Computed values

Compound, System, Theory, Remark, Result
C₂H₂_ad → 2 CH_ad on Si/Ti-terminated Ti₅Si₃(0001), -, harmonic transition-state theory on RPBE//rev-vdW-DF2, "the program warned about an electronic state; the saddle has no imaginary mode on a rigid slab; its magnetic state may differ from rev-vdW-DF2's; the barrier may be too low, as DFT didn't follow the whole path", "log10 of the reverse rate coefficient in s⁻¹ per surface site at 300 °C, for unit coverages of the reacting species 0.7"
the reaction SiBr2Cl2* → SiBrCl2* + Br* on Si-terminated C49-TiSi2(021) (axes a < c < b), -, harmonic transition-state theory on RPBE//rev-vdW-DF2, the saddle is mainly another motion than the bond's breaking, "log10 of the reverse rate coefficient in s⁻¹ per surface site at 300 °C, for unit coverages of the reacting species -2.5; reactive sticking coefficient at 300 °C (log10) -15.0"
the reaction Al(CH3)3* → Al(CH3)2* + CH3* on Al/Ni-terminated NiAl(110) precovered with 12.8 Al per nm², 0.94 nm² cell, harmonic transition-state theory on optB88-vdW//rev-vdW-DF2, "the same calculation in rev-vdW-DF2 missed its lab check on clean surfaces' barriers; an adsorbed state may be short-lived; the surface itself rearranges; no saddle, as the path falls straight to the products; may be too fast, as any rise to the separated fragments isn't counted; a reactant or product has no intact minimum", "log10 of the reverse rate coefficient in s⁻¹ per surface site at 300 °C, for unit coverages of the reacting species 10.0"
MoO₂I₂(ads) → MoO₂I(ads) + I(ads) on hexagonal MoSi₂(101̄1) (Si termination), -, harmonic transition-state theory on optB88-vdW//rev-vdW-DF2, the same calculation in rev-vdW-DF2 missed its lab check on barriers; the surface itself rearranges; it probably has a faster way to split, "log10 of the reverse rate coefficient in s⁻¹ per surface site at 300 °C, for unit coverages of the reacting species 7.0"